Computed values

Compound; Space group; Case; Theory; Remark; Result; experiment
Al5In2AsSb6; P1; Pb-for-Al substitution (site 4 of 5), sublattice concentration 1/10; PBEsol; doubtful; energy of substitution 1.08 eV; -
SnZrBa2O6; Fm-3m; neutral vacant O site, cell size N_atoms = 40; PBEsol; -; "average outward displacement of the defect's nearest neighbors -0.127 Å; largest displacement of a host atom 0.387 Å"; -
MoTiP2; Imm2; S-for-P substitution (next to 4 Mo and 2 Ti), sublattice concentration 1/18; PBEsol; -; average DOS within approximately ±0.4 eV of the Fermi level 0.309 states/eV per atom; -
CoTiSi; P-62m; -; PBEsol; -; average DOS within approximately ±0.4 eV of the Fermi level 0.705 states/eV per atom; -
(110)-oriented B2 ScAg surface; -; 12.0 Å slab; PBEsol; -; average DOS within approximately ±0.2 eV of the Fermi level 0.960 states/eV per atom; -
GeSb4Te4; P-3m1; Sn-for-Sb substitution (6-fold site), sublattice concentration 1/16; PBE; -; "a 4.316 Å; c-axis length 17.64 Å; mean distance between the dopant and its 6 nearest neighbours 3.151 Å; change in cell volume per atom -0.336 %"; -
WMoS3Se; Cm; -; HSE06@PBE; -; theoretical electronic band gap 1.32 eV; -
zinc chloride; R-3m; 2D form, 2-layer; RPBE+D3+U; -; electron affinity 2.88 eV; -
(100)-oriented α-cadmium sulfate surface; -; 16.4 Å slab; HSE06@PBE; -; electron affinity 4.38 eV; -
manganese disulfide; P-1; 2D form, 2-layer; PBE+D3(BJ); -; electron affinity 5.11 eV; -
(110)-oriented Fe2KS3 surface; Cmcm; 20.0 Å slab; LDA; doubtful: it includes the strain energy of another functional's geometry; E_surf 0.27 J/m2; -
(110)-oriented diamond-cubic germanium surface; -; hydrogen-terminated film, 6.1 Å thick; r2SCAN; -; theoretical electronic band gap 1.51 eV; -
(100)-oriented MnP-type tungsten phosphide surface; Pnma; 11.4 Å slab; vdW-DF-C09; doubtful: it includes the strain energy of another functional's geometry; E_surf 2.78 J/m2; -
Sc2Sr2CAs2; P-6m2; neutral vacant Sr site, 28-site supercell, all Δμ = 0 relative to the elemental phases; PBEsol; -; formation enthalpy 2.34 eV; -
InGaAl2O6; R3; -; r2SCAN+D4; -; electron effective mass 0.32 m_e; -
(001)-oriented rock-salt scandium bismuthide surface; Fm-3m; 12.0 Å slab; PBE; doubtful: it includes the strain energy of another functional's geometry; E_surf 0.42 J/m2; -
MoWS4; Pm; -; PBE+D3(BJ); -; "a 5.467 Å; b 3.156 Å; c-axis length 6.288 Å; ρ 6.524 g/cm^3; average nearest-neighbor distance 2.402 Å; β (conventional cell) 106.8 deg"; -
(100)-oriented tetragonal strontium hafnate surface; -; 5.7 Å slab; HSE06@PBE; -; theoretical electronic band gap 5.09 eV; bulk SrHfO3 (cubic perovskite, Pm-3m): band gap 6.1 eV
(11-20)-oriented InBPSb surface; P3m1; 7.8 Å slab; PBE0@PBE; -; electron affinity 3.37 eV; -
(110)-oriented cubic potassium antimonide surface; -; 17.4 Å slab; PBEsol+D3(BJ); -; electron affinity 2.18 eV; K3Sb (cubic, Fm-3m): electron affinity 0.9 eV (p-type photocathode)
titanium; -; (10-10) thin film, ≈13 Å thick, Ti → Ta substitution at the outermost Ti sites; WC; -; work function 3.82 eV; -
Sc3AlN4; C2/m; (010) surface, 7.8 Å film; PBE; -; "average nearest-neighbor distance 2.043 Å; film thickness measured between the outermost atomic centers 6.170 Å; shortest interatomic contact 1.880 Å"; -
CaSb2; Cmcm; -; PBEsol; -; "a 4.580 Å; b 16.66 Å; c-axis length 4.268 Å; ρ 5.783 g/cm^3; average nearest-neighbor distance 3.105 Å; shortest interatomic contact 2.978 Å"; -
Bi2AsSb3Se4Te5; -; 2D form; r2SCAN+rVV10; doubtful: it includes the strain energy of another functional's geometry; mixing energy relative to isostructural Bi3Sb3Se4Te5 and As3Sb3Se4Te5 sheets 9.889 meV per atom; -
Ru3Rh; Cmcm; -; PBE; -; average volume per atom 13.8 Å³/atom; -
Al3PAsSb; Cm; neutral vacant Al site (next to 1 As, 1 P and 2 Sb), cell size N_atoms = 54; RPBE+D3; doubtful: the moment doesn't fit the electron count, so bands are partly filled on this k-mesh; "net spin magnetisation per cell 0.664 μB; maximum local spin moment 0.077 μB"; -
Sn6SiGeO16; Pmmm; -; LDA; -; electron effective mass 0.22 m_e; -
boron nitride; P-6m2; Si-for-N substitution (site 1 of 2), sublattice concentration 1/24; MACE-MPA-0 (machine-learned potential); doubtful: it includes the strain energy of another functional's geometry; energy of substitution 8.26 eV; -
cesium chloride; Pm-3m; -; LDA; -; "polycrystalline P-wave velocity 3.129 km s⁻¹; shear sound speed (polycrystalline) 1.781 km s⁻¹; Debye temperature from elastic wave velocities 187.2 K"; longitudinal speed of sound 2.809 km/s (CsCl type, 298 K, Hill average from single-crystal constants, ultrasonic pulse), transverse speed of sound 1.585 km/s (CsCl structure, polycrystal, derived from elastic constants and density, VRH average), Debye temperature 175 K
PtTe2; P-3m1; (10-10) surface, 7.0 Å film; LDA; doubtful: it includes the strain energy of another functional's geometry; E_surf 0.64 J/m2; -
Cu3AgPt; R3m; -; PBE; -; average DOS within approximately ±0.4 eV of the Fermi level 0.361 states/eV per atom; -
zirconia; -; (100) thin film, ≈7 Å thick, O → S substitution at the outermost O sites; HSE06@PBE; -; electron affinity 4.59 eV; -